First-principles data

Calculations on Ca3Cu2Si4 (C2/m, No. 12) with DFT-r2SCAN yield a states at the Fermi level per eV per atom of its element (Ca 3d) of 0.34, a states at the Fermi level per eV per atom of its element (Cu 3d) of 0.13 and a states at the Fermi level per eV per atom of its element (Si 3p) of 0.38. Calculations on Ca3Mg2Zn9 (Immm, No. 71) with DFT-r2SCAN yield a states at the Fermi level per eV per atom of its element (Ca 3d) of 0.54 and a states at the Fermi level per eV per atom of its element (Zn 3d) of 0.005.